First-principles data

crystal	system	functional	remark	log10 of the uptake rate on W(110) over that on SiO2 (250 °C)
bare tungsten(110) versus amorphous SiO2, OH coverage 4.1 nm⁻²	initial uptake of WCl5 after the inhibitor (dimethylamino)trimethylsilane (100 Pa; a layer with a one-molecule gap in each cell wherever it stays), precursor at 10 Pa	transition-state theory on r²SCAN+rVV10 (no better than guessing on published processes)	this method missed its lab check on sticking probabilities; first steps on ideal surfaces, not a film's selectivity; one patch of a glass that a learned potential made; the slab has a lower form; this approach missed its lab check on selectivity; uptake on W(110) may be too high	2.9